Simulation summary

Crystal	Case	Theory	Remark	Result
W(110) (clean surface)	reaction HfCp(NMe2)3 → C11H22HfN3* + H* (by C-H scission; HfCp(NMe2)3 = (cyclopentadienyl)tris(dimethylamido)hafnium) at a full inhibitor layer of benzenethiol (bound by PhSH → C6H5* + S* + ½ H2; 2.0 per nm²), less one molecule per cell,, 1.48 nm² cell	r2SCAN+rVV10	-	length of the reacting C–H bond in the transition-state structure 1.44 Å; length of the reacting H–W bond in the transition-state structure 1.86 Å; length of the reacting C–W bond in the transition-state structure 2.23 Å
bare Cu(111)	reaction AlMe3 → C3H8Al* + H* (by C-H scission; AlMe3 = trimethylaluminium) at a full inhibitor layer of acetic acid (bound by AcOH → C2H3O2* + ½ H2; 6.7 per nm²), less one molecule per cell,, 1.48 nm² cell	r2SCAN+rVV10	the inhibitors move aside, over an unknown barrier	length of the reacting C–H bond in the transition-state structure 1.81 Å; length of the reacting H–Cu bond in the transition-state structure 1.59 Å; length of the reacting C–Cu bond in the transition-state structure 2.06 Å
Ru(0001) (clean surface)	reaction Ru(tmm)(CO)3 → C7H5O3Ru* + H* (by C-H scission; Ru(tmm)(CO)3 = tricarbonyl(trimethylenemethane)ruthenium) at a full inhibitor layer of (dimethylamino)trimethylsilane (bound by SiMe3(NMe2) → SiC5H14N* + ½ H2; 1.9 per nm²), 1.57 nm² cell	r2SCAN+rVV10	the inhibitors move aside, over an unknown barrier	length of the reacting C–H bond in the transition-state structure 1.51 Å; length of the reacting H–Ru bond in the transition-state structure 1.64 Å; length of the reacting C–Ru bond in the transition-state structure 2.09 Å